{"compound": "trigonal YGaN2", "space_group": "P3m1", "system": "(0001) in-plane biaxial strain of -3%, no out-of-plane cell relaxation", "method": "DFT-PBEsol", "average distance from each atom to its closest neighbor [angstrom]": 1.986, "min. Y–1NN distance [angstrom]": 2.120, "distance from yttrium to the furthest atom in its first coordination sphere [angstrom]": 2.269}
{"compound": "AlBN2", "space_group": "Pm", "system": "+5.4% shear strain between [010] and [100]", "method": "rev-vdW-DF2", "average distance from each atom to its closest neighbor [angstrom]": 1.535, "min. B–1NN distance [angstrom]": 1.377, "distance from boron to the furthest atom in its first coordination sphere [angstrom]": 1.377}
{"compound": "trigonal InAlN2", "space_group": "P3m1", "system": "(10-10) in-plane biaxial strain of -3.6%, no out-of-plane cell relaxation", "method": "DFT-PBEsol", "average distance from each atom to its closest neighbor [angstrom]": 1.906, "min. N–1NN distance [angstrom]": 1.822, "distance from nitrogen to the furthest atom in its first coordination sphere [angstrom]": 2.115}
{"compound": "cubic LiGa2", "space_group": "Fm-3m", "system": "lattice parameters set to AuGa2 values", "method": "DFT-PBEsol", "average distance from each atom to its closest neighbor [angstrom]": 2.635, "mean bond length between the Li site and its 8 nearest neighbours [angstrom]": 2.635}